DFT results

With r²SCAN+rVV10, we obtain for an O atom (bonded to C; accepting an H bond from O; one of 5 alike) of intact adsorbed Mo(CO)6 on hydroxyl-covered m-HfO2(-111) with terminal OH at 2.3/nm², bridging OH at 2.3/nm² and H2O at 2.3/nm² (surface concentration Γ = 0.76 nm⁻²) an O–C bond length of 1.14 Å, a H-bond distance as acceptor, measured to the H on the donor O of 2.24 Å and a height h above the top non-H atom of the adsorbate-free slab of 2.0 Å.

Calculations on an O atom (in C5MoO5; bonded to C; one of 2 alike) of the adsorbed product of the step Mo(CO)6 → Mo(CO)5* + CO* on pristine Ta(110) (surface concentration Γ = 0.81 nm⁻²) with r²SCAN+rVV10 (remark: the product may have lower forms) yield an O–C bond length of 1.15 Å and a height h above the top non-H atom of the adsorbate-free slab of 4.4 Å.

With r²SCAN+rVV10, we obtain for an O atom (in CHO2; bonded to C, and to 2 La of the surface) of reacted HCOOH (split into CHO2 (on La) and H (on O)) on clean (0001) surface of hexagonal La2O3 (surface concentration Γ = 0.83 nm⁻²) (remark: other products may be lower) an O–C bond length of 1.26 Å, a length of the shortest bond from oxygen to surface lanthanum of 2.58 Å, a maximum bond length r_max(O–La_surf) of 2.98 Å and a height h above the top non-H atom of the adsorbate-free slab of 1.4 Å.

With r²SCAN+rVV10, we obtain for an O atom (bonded to C, and to 2 Zn of the surface) of intact adsorbed hexafluoroacetylacetone (enol) on hydroxylated wurtzite ZnO(0001), with 5.6 bridging OH per nm² (coverage 0.92 per nm²) (remark: the slab has an unscreened polarization field; a bond of the surface opens) an O–C bond length of 1.32 Å, a length of the shortest bond from oxygen to surface zinc of 2.23 Å, a maximum bond length r_max(O–Zn_surf) of 2.24 Å and a height h above the top non-H atom of the adsorbate-free slab of 0.1 Å.